Simulation summary

Crystal, Case, Method, Remark, Result
"a-SiOC (9 at.% C, H-free, Si₄₂C₁₀O₆₄ supercell)", "reaction Si-C + HCl → Si-Cl + H-C of one molecule with one Si-C bond, product, typical Si–C bond of 1.89 Å, attacked Si: 2 O, 2 C, leaving C: 4 Si at 82°/112°/120° to the bond", r²SCAN+rVV10, the glass is a bond-switching model, atoms-in-molecules (AIM) charge on the Si undergoing attack 2.99 e; atoms-in-molecules (AIM) net charge of the leaving carbon -2.07 e; AIM charge on the chlorine atom from the reactant molecule -0.73 e; AIM charge on the hydrogen atom being transferred 0.00 e
non-crystalline Si₂N₂O, "reaction Si-N + H2S → Si-SH + H-N of one molecule with one Si-N bond, at one 1.69 Å bond picked as typical, with the attacked Si bonded to 3 N and 1 O, and the leaving N to 3 Si at angles of 121° and 139° to the bond, in the product", r²SCAN+rVV10, a learned potential made the glass; other bonds change too; the attacked bond doesn't fully break, atoms-in-molecules (AIM) charge on the Si undergoing attack 3.03 e; atoms-in-molecules (AIM) net charge of the leaving nitrogen -2.10 e; AIM charge on the sulfur atom from the reactant molecule -0.77 e; AIM charge on the hydrogen atom being transferred 0.48 e
amorphous SiOCN with 11% H (modelled as Si40O40N18C10H14), "reaction Si-O + CH3OH → Si-OCH3 + H-O of one molecule with one Si-O bond, at one 1.62 Å bond picked as typical, with the attacked Si bonded to 2 O and 2 N, and the leaving O to 2 Si at an angle of 130° to the bond, with the molecule beside it, before it reacts", r²SCAN+rVV10, the glass is a bond-switching model, atoms-in-molecules (AIM) charge on the Si undergoing attack 3.18 e; atoms-in-molecules (AIM) net charge of the leaving oxygen -1.63 e; AIM charge on the oxygen atom from the reactant molecule -1.22 e; AIM charge on the hydrogen atom being transferred 0.62 e
"amorphous Si₄₀C₄₄H₆₀ (SiC:H, [H] = 42 at.%)", "reaction Si-Si + HBr → Si-Br + H-Si of one molecule with one Si-Si bond, at one 2.39 Å bond picked for a low transition state, for a low product and as typical, with the attacked Si bonded to 2 C and 2 Si, and the leaving Si to 1 H, 2 C and 1 Si at angles of 98°, 116° and 116° to the bond, at the transition state", r²SCAN+rVV10, the glass is a bond-switching model, atoms-in-molecules (AIM) charge on the Si undergoing attack 1.37 e; atoms-in-molecules (AIM) net charge of the leaving silicon 2.23 e; AIM charge on the bromine atom from the reactant molecule -0.43 e; AIM charge on the hydrogen atom being transferred -0.18 e
non-crystalline MgSiO₃, "reaction Si-O + HCl → Si-Cl + H-O of one molecule with one Si-O bond, at one 1.57 Å bond picked for a low transition state, with the attacked Si bonded to 4 O, and the leaving O to 1 Si and 1 Mg at an angle of 117° to the bond, before the molecule comes", r²SCAN+rVV10, a learned potential made the glass, atoms-in-molecules (AIM) charge on the Si undergoing attack 3.21 e; atoms-in-molecules (AIM) net charge of the leaving oxygen -1.59 e
x = 1.75 composition of a-SiOₓ modeled by Si₄₀O₇₀, "reaction Si-Si + HBr → Si-Br + H-Si of one molecule with one Si-Si bond, at one 2.32 Å bond picked for a low transition state, with the attacked Si bonded to 3 O and 1 Si, and the leaving Si to 3 O and 1 Si at angles of 104°, 114° and 115° to the bond, with the molecule beside it, before it reacts", r²SCAN+rVV10, the glass is a bond-switching model, atoms-in-molecules (AIM) charge on the Si undergoing attack 2.51 e; atoms-in-molecules (AIM) net charge of the leaving silicon 2.41 e; AIM charge on the bromine atom from the reactant molecule -0.16 e; AIM charge on the hydrogen atom being transferred 0.18 e
porous carbon-doped oxide (SiCOH) with a methyl-to-silicon ratio of 2:3 (Si₂₇C₁₈O₄₅H₅₄ supercell), "reaction Si-CH3 + H2S → Si-SH + CH4 of one molecule with one Si-CH3 bond, at one 1.84 Å bond picked as typical, with the attacked Si bonded to O at 1.62, O at 1.62, O at 1.64 and C at 1.84 Å, and the leaving C to H at 1.09, H at 1.09, H at 1.09 and Si at 1.84 Å at angles of 111°, 111° and 111° to the bond, in the product", r²SCAN+rVV10, the glass is a bond-switching model, atoms-in-molecules (AIM) charge on the Si undergoing attack 3.14 e; AIM charge on the sulfur atom from the reactant molecule -0.66 e
silicon-rich hydrogenated amorphous silicon nitride (SiN:H) with 13% H (modelled as Si52N56H16), "reaction Si-H + HBr → Si-Br + H2 of one molecule with one Si-H bond, at one 1.48 Å bond picked for a low transition state, with the attacked Si bonded to 1 H and 3 N, and the leaving H to 1 Si, with the molecule beside it, before it reacts", r²SCAN+rVV10, the glass is a bond-switching model, atoms-in-molecules (AIM) charge on the Si undergoing attack 2.98 e; atoms-in-molecules (AIM) net charge of the leaving hydrogen -0.67 e; AIM charge on the bromine atom from the reactant molecule -0.27 e; AIM charge on the hydrogen atom being transferred 0.20 e
amorphous La2Si2O7, "reaction Si-O + H2 → Si-H + H-O of one molecule with one Si-O bond, at one 1.64 Å bond picked for a low product, with the attacked Si bonded to 4 O, and the leaving O to 1 Si and 2 La at angles of 96° and 108° to the bond, before the molecule comes", r²SCAN+rVV10, a learned potential made the glass, atoms-in-molecules (AIM) charge on the Si undergoing attack 3.20 e; atoms-in-molecules (AIM) net charge of the leaving oxygen -1.52 e
hydrogenated amorphous silicon carbonitride (SiCN:H) with 21% H (modelled as Si46N32C26H28), "reaction Si-H + H2 → Si-H + H2 of one molecule with one Si-H bond, at one 1.46 Å bond picked for a low product, with the attacked Si bonded to 1 H, 2 N and 1 C, and the leaving H to 1 Si, in the product", r²SCAN+rVV10, the glass is a bond-switching model, atoms-in-molecules (AIM) charge on the Si undergoing attack 2.92 e; Bader charge of the molecule-derived attacking H -0.67 e
non-crystalline Y₂Si₂O₇, "reaction Si-O + HF → Si-F + H-O of one molecule with one Si-O bond, at one typical 1.67 Å bond of the attacked SiO4 unit, leaving O shared by 2 Si with a bond angle of 123°, molecule adjacent prior to reaction", r²SCAN+rVV10, a learned potential made the glass, atoms-in-molecules (AIM) charge on the Si undergoing attack 3.22 e; atoms-in-molecules (AIM) net charge of the leaving oxygen -1.65 e; AIM charge on the fluorine atom from the reactant molecule -0.82 e; AIM charge on the hydrogen atom being transferred 0.73 e
non-crystalline Hf₂Si₂O₅N₂, "reaction Si-O + NH3 → Si-NH2 + H-O of one molecule with one Si-O bond, at one 1.61 Å bond picked for a low transition state, with the attacked Si bonded to 3 O and 1 N, and the leaving O to 1 Si and 1 Hf at an angle of 166° to the bond, before the molecule comes", r²SCAN+rVV10, a learned potential made the glass, atoms-in-molecules (AIM) charge on the Si undergoing attack 3.22 e; atoms-in-molecules (AIM) net charge of the leaving oxygen -1.49 e
organosilica glass (SiCOH) with equimolar CH3 and Si (model composition Si₂₂C₂₂O₃₃H₆₆), "reaction Si-CH3 + H2S → Si-SH + CH4 of one molecule with one Si-CH3 bond, at one 1.85 Å bond picked for a low product, with the attacked Si bonded to 2 O and 2 C, and the leaving C to 3 H and 1 Si at angles of 111°, 111° and 112° to the bond, before the molecule comes", r²SCAN+rVV10, the glass is a bond-switching model, atoms-in-molecules (AIM) charge on the Si undergoing attack 3.04 e; atoms-in-molecules (AIM) net charge of the leaving carbon -0.73 e
fluorosilicate glass (SiOF) with 7% F (modelled as Si36F8O68), "reaction Si-O + HBr → Si-Br + H-O of one molecule with one Si-O bond, at one 1.62 Å bond picked for a low transition state, with the attacked Si bonded to 1 F and 3 O, and the leaving O to 2 Si at an angle of 122° to the bond, at the transition state", r²SCAN+rVV10, the glass is a bond-switching model; the attacked bond doesn't fully break, atoms-in-molecules (AIM) charge on the Si undergoing attack 3.21 e; atoms-in-molecules (AIM) net charge of the leaving oxygen -1.56 e; AIM charge on the bromine atom from the reactant molecule -0.59 e; AIM charge on the hydrogen atom being transferred 0.60 e
low-density non-crystalline SiO₂, "reaction Si-O + HCl → Si-Cl + H-O of one molecule with one Si-O bond, at one typical 1.62 Å bond of the attacked SiO4 unit, leaving O shared by 2 Si with a bond angle of 123°, transition-state values", r²SCAN+rVV10, the glass is a bond-switching model, atoms-in-molecules (AIM) charge on the Si undergoing attack 3.19 e; atoms-in-molecules (AIM) net charge of the leaving oxygen -1.49 e; AIM charge on the chlorine atom from the reactant molecule -0.74 e; AIM charge on the hydrogen atom being transferred 0.67 e
amorphous SiO2 with one OH group to six Si (modelled as Si36O75H6), "reaction Si-OH + HBr → Si-Br + H2O of one molecule with one Si-OH bond, at one 1.61 Å bond picked as typical, with the attacked Si bonded to 4 O, and the leaving O to 1 H and 1 Si at an angle of 121° to the bond, in the product", r²SCAN+rVV10, the glass is a bond-switching model, atoms-in-molecules (AIM) charge on the Si undergoing attack 3.13 e; AIM charge on the bromine atom from the reactant molecule -0.66 e